First-principles data

- dissociation of adsorbed cyclo[C(CH₂CH₃)(SiCl₂)CHCHCHCH] into adsorbed cyclo[C(CH₂CH₃)(SiCl)CHCHCHCH] and adsorbed Cl on the Ni/Si-terminated NiSi(010) slab (axis convention b < a < c): RPBE//rev-vdW-DF2 (remark: not checked against measurements; may include a sideways shift of the top layer, which this method favours) reaction energy at infinite separation of the adsorbed species -0.12 eV
- borosilicate glass (Si₃₀B₈O₇₂ model, Si:B = 15:4), reaction Si-O + H2 → Si-H + H-O of one molecule with one Si-O bond, one bond chosen as representative, 1.63 Å long, coordination 4 O at the attacked Si and 2 Si at the leaving O, angle at that O 124°: rev-vdW-DF2 on r2SCAN+rVV10 geometries (remark: the same calculation in r2SCAN+rVV10 missed its lab check on reaction energies; the glass is a bond-switching model) net reaction energy E_rxn (reference: molecule in vacuum and empty glass matrix, negative values favorable) 1.33 eV